A15 SnMo$_3$ (space group Pm$\bar{3}$n, No. 223), Lu$_{Mo}$ center, 1/24 substitution; MGGAC; density of states N(E) averaged over approximately E$_F$ ± 0.4 eV 0.534 states/eV per atom
monoclinic Pd$_4$Mg$_8$Ca (space group C2/m, No. 12), Ag$_{Pd}$ center, 1/8 substitution; PBEsol; ΔE$_{sub}$ 0.96 eV
tetragonal Cu$_3$Ni (space group P4/mmm, No. 123); HISS; calculated bandgap energy 0.00 eV; vs measured: Cu0.75Ni0.25 (alloy, Fm-3m): band gap = 0 eV (metallic, no gap)
KAg3ZrSe3S (space group R3m); r²SCAN; average volume per atom 29.0 Å^3/atom
rhombohedral Al$_3$RuHf$_2$ (space group R$\bar{3}$m, No. 166), neutral V$_{Hf}$ center, 24 atoms per supercell, pure elements as reference; PET-MAD-S 1.6 (machine-learned potential); formation energy 3.52 eV
TiMo3S2Se6 (space group P3m1); LDA; density of states N(E) averaged over approximately E$_F$ ± 0.4 eV 0.174 states/eV per atom
monoclinic Al$_2$CuAgTa$_2$ (space group Pm, No. 6), Sc$_{Ta}$ center (next to 2 Ag, 7 Al, 3 Cu and 4 Ta), 1/12 substitution; PBEsol; ΔE$_{sub}$ -0.13 eV
trigonal InBaLiCl$_6$ (space group P312, No. 149), neutral H$_{i}$ center, simulation box of 27 atoms; r²SCAN+D3(BJ)-ATM; total magnetic moment per cell 1 Bohr magnetons; max. atomic spin moment m$_s$ 0.346 Bohr magnetons
Nb2IrPdSi2 (space group Pmc21); vdW-DF3-opt1; density of states N(E) averaged over approximately E$_F$ ± 0.4 eV 0.503 states/eV per atom
monoclinic B$_5$As$_3$Sb$_2$ (space group C2, No. 5), (100) surface, film thickness 15.7 Å; LDA (remark: doubtful: it includes the strain energy of another functional's geometry); surface energy 1.82 J m-2
hexagonal AlAuNb (space group P$\bar{6}$m2, No. 187), (11$\bar{2}$0) surface, film thickness 13.1 Å; PBEsol; vacuum work function 4.71 eV
tetragonal Al$_4$GaAs$_2$Sb$_3$ (space group I$\bar{4}$m2, No. 119), (100) surface, film thickness 4.2 Å; HSE06; surface energy 0.53 J m-2
MgTiCuIn (space group P4mm), (110) surface, 4.3 Å film; BEEF-vdW; calculated bandgap energy 0.00 eV
FeMn3Co2Pt4 (space group Amm2); r²SCAN (remark: not the ground state); density of states N(E) averaged over approximately E$_F$ ± 0.4 eV 0.587 states/eV per atom; degree of spin polarisation around E$_F$ -34.38 %; max. atomic spin moment m$_s$ 4.113 Bohr magnetons; mixing enthalpy with respect to Amm2 FeCo$_5$Pt$_4$ and Amm2 FeMn$_5$Pt$_4$ -71.12 meV atom⁻¹
ZrCr$_2$S$_4$, (001)-oriented film, thickness: approx. 11 Å, indexing: ordered cell, substitution: Se for outermost S; PBEsol; vacuum work function 4.69 eV
tetragonal AlRh$_2$Sc$_3$ (space group P4/mmm, No. 123), (110) surface, film thickness 6.8 Å; r²SCAN (remark: doubtful); density of states N(E) averaged over approximately E$_F$ ± 0.2 eV 0.667 states/eV per atom
tetragonal Nb$_2$Te (space group P4/nmm, No. 129); rVV10; average volume per atom 22.4 Å^3/atom
RhNi4Cu4 (space group I4/mmm), (100) surface, 7.6 Å film; WC (remark: doubtful: it includes the strain energy of another functional's geometry); surface energy 2.54 J m-2
tetragonal SnHgK$_2$Se$_4$ (space group I$\bar{4}$2m, No. 121); PET-MAD-S 1.6+D3(BJ) (machine-learned potential); ΔE$_f$ -0.90 eV/atom
rhombohedral GaIn$_2$P$_3$ (space group R3, No. 146), Pb$_{In}$ center (site 2 of 2), 1/16 substitution; r²SCAN; lattice parameter a 7.044 Å; c 20.16 Å; average distance from the dopant site to its 4 nearest neighbors 2.668 Å; ΔV$_{atom}$/V$_{atom}$ 1.048 %
Al4Zr2C5 (space group R-3m), Mn substituting for Al (site 1 of 2), 1 in 12; PET-OMat-S (machine-learned potential); ΔE$_{sub}$ 0.86 eV
MgPd2 (space group Pnma), (001) surface, 4.1 Å film; EAM (force field); surface energy 0.93 J m-2
W3PN2 (space group P-62c); rSCAN; density of states N(E) averaged over approximately E$_F$ ± 0.4 eV 0.480 states/eV per atom
rutile molybdenum(IV) oxide (space group P4$_2$/mnm, No. 136), (101) surface, film thickness 5.2 Å; vdW-DF2; total magnetic moment per atom 0.00 μ_B/atom
monoclinic ZrHfLaKO$_6$ (space group Cm, No. 8); PBEsol; CBM effective mass 0.57 m_e
SrCa3Zr4O12 (space group Pm); r²SCAN; theoretical density 4.806 g/cm^3; nearest-neighbor distance averaged over all atoms 2.155 Å; lattice parameter a 5.643 Å; lattice parameter b 8.074 Å; c 5.799 Å; interaxial angle β in the conventional cell 90.09 degrees
full-Heusler GaMnCo$_2$, Mg$_{Co}$ center, 1/16 substitution; r²SCAN+rVV10; ΔE$_{sub}$ 0.90 eV
tetragonal GaZnHf$_4$ (space group P4/mcc, No. 124), (101) surface, film thickness 8.1 Å; TASK; calculated bandgap energy 0.00 eV
orthorhombic Cd$_3$Mg$_2$S$_3$Se$_2$ (space group Imm2, No. 44), (100) surface, film thickness 4.2 Å; r²SCAN; calculated E$_g$ (direct) 2.625 eV
tetragonal HgLiFrS$_2$ (space group I$\bar{4}$m2, No. 119), neutral V$_{Li}$ center, 25 atoms per supercell, pure elements as reference; HSE06 (remark: doubtful: it includes the strain energy of another functional's geometry); formation energy 3.49 eV
tetragonal Sc$_3$SiN (space group P4/mbm, No. 127), (100) surface, film thickness 6.0 Å; PET-OMAD-S (machine-learned potential); surface energy 1.31 J m-2
tetragonal Ni$_4$Co$_3$V (space group I4/mmm, No. 139), (100) surface, film thickness 3.4 Å; r²SCAN (remark: doubtful); vacuum work function 4.58 eV